Formula; Symmetry; Case; Functional; Remark; Result
SnGe2N4; Cc; germanium-site iron (site 2 of 2), dopant: Fe, 12.5%; mBJ; -; "net μ_spin per cell 4 μ_B; largest local spin magnetic moment μ_spin 3.827 μ_B"
HfTiC2; R-3m; titanium-site silver, 1 out of 7; LAK; doubtful: it includes the strain energy of another functional's geometry; substitution energy E_sub 7.49 eV
magnesia; -; (001) slab, roughly 8 angstroms thick; LDA+U; -; valence band maximum below the vacuum level 5.57 eV
RhCo; Pmmn; -; optB88-vdW; -; theoretical band-gap energy 0.00 eV
TiTa3Al2C2; P3m1; neutral Ta vacancy (site 2 of 3), 32-atom cell, from the pure elements; DFT (LDA); doubtful: it includes the strain energy of another functional's geometry; ΔEf 4.09 eV
ZrTi3Re8; P3m1; -; revTPSS; doubtful: it includes the strain energy of another functional's geometry; formation energy per atom -0.21 eV atom⁻¹
Ta2Si; I4/mcm; (101) surface, 3.9 Å film; DFT-PBEsol; -; "mean NN distance 2.576 Å; film thickness (nucleus to nucleus) 2.371 Å; minimum distance between any two atoms 2.503 Å"
Mo2V2S5Se3; P3m1; selenium-site arsenic (site 2 of 3), dopant: As, 16.7%; DFT (LDA); -; "N(E) within ~0.4 eV of EF 0.484 states/eV per atom; spin polarization around the Fermi energy -3.62 %; net μ_spin per cell 1.247 μ_B; largest local spin magnetic moment μ_spin 0.387 μ_B"
HfGeSi2O8; Pmm2; neutral antisite germanium on the silicon sublattice (site 2 of 4), 24 atoms per supercell, pure elements as reference; revPBE; doubtful: it includes the strain energy of another functional's geometry; ΔEf 3.91 eV
Hf3Zr3O2; P321; -; MACE-MPA-0 (machine-learned potential); -; V/N 17.7 Å^3/atom
zirconium titanate(100); Pmn2_1; slab thickness = 5.8 Å; DFT-PBE; doubtful: it includes the strain energy of another functional's geometry; specific surface energy 0.30 J m-2
PdSe2; Pa-3; neutral Se interstitial, 24-atom cell; DFT-PBEsol; -; N(E) within ~0.4 eV of EF 0.493 states/eV per atom
Ge4H; -; 2D slab; DFT-PBE; -; CBM depth below vacuum 4.23 eV
AgBiCr2O8; I-4; -; DFT (r2SCAN); doubtful: it includes the strain energy of another functional's geometry; formation energy per atom -1.49 eV atom⁻¹
C15 HfV2; Fd-3m; neutral hafnium vacancy defect, simulation box of 24 atoms; DFT (r2SCAN); -; "average outward relaxation of the first-neighbor shell around the defect 0.115 Å; maximum displacement of a host atom from its unrelaxed position 0.194 Å"
B1 lithium chloride(110); -; slab thickness = 14.3 Å; SevenNet-0 (machine-learned potential); -; specific surface energy 0.32 J m-2
antifluorite potassium hexachloroplatinate(IV); -; (110)-oriented surface, slab thickness = 6.9 Å; BLYP; doubtful: it includes the strain energy of another functional's geometry; specific surface energy 0.10 J m-2
TiSn3O8; R-3; -; HSE03; -; theoretical band-gap energy 2.99 eV
Cd2Zn2SeTe3; R3m; -; SevenNet-l3i5 (machine-learned potential); -; V/N 31.3 Å^3/atom
vanadium disilicide; -; (0001) slab, about 8 Å thick, with tungsten in place of the outermost vanadium; DFT-PBEsol; -; theoretical band-gap energy 0.00 eV
A-type Y2O3; P-3m1; (11-20) surface, 7.3 Å film; DFT-PBEsol; -; valence band maximum below the vacuum level 4.43 eV
BiSb3S3Te3; -; 2D slab; hybrid DFT (HSE06); doubtful; CBM depth below vacuum 4.57 eV
NaTlIn2C2; P-6m2; thallium-site lead, 1 out of 4; DFT-PBEsol; -; "lattice parameter along the a axis 3.722 Å; c lattice constant 9.809 Å; doped-site bond distance d_avg, averaged over the 18 nearest neighbours 3.554 Å; ΔV_atom/V_atom -0.696 %"
Hf3CN2; P2_1/m; -; DFT (LDA); doubtful: it includes the strain energy of another functional's geometry; formation energy per atom -1.84 eV atom⁻¹
Ga3PAsSb(11-20); P3m1; slab thickness = 6.1 Å; DFT (LDA); -; CBM depth below vacuum 5.02 eV
C54-titanium disilicide(001); -; slab thickness = 6.4 Å; RPBE; -; N(E) within ~0.2 eV of EF 0.916 states/eV per atom
magnesium phosphide(11-20); P-3m1; slab thickness = 10.3 Å; DFT-PBEsol; -; valence band maximum below the vacuum level 4.40 eV
MgV2O6; C2/m; (110) surface, 6.4 Å film; PBE+U; -; valence band maximum below the vacuum level 7.25 eV
NaSbSeTe; Pmn2_1; -; DFT (LDA); "doubtful; without LO-TO splitting"; highest phonon wavenumber at q = 0 (without LO–TO splitting) 242 cm^-1
MgCdZn2S4; R3m; -; DFT-PBEsol; without LO-TO splitting; highest phonon wavenumber at q = 0 (without LO–TO splitting) 378 cm^-1
Al2PbGeI2; P3m1; -; PET-OMAD-S (machine-learned potential); doubtful: it includes the strain energy of another functional's geometry; formation energy per atom -0.18 eV atom⁻¹
NaLiAl2Se4(100); C222_1; slab thickness = 9.1 Å; DFT-PBEsol; -; theoretical band-gap energy 1.17 eV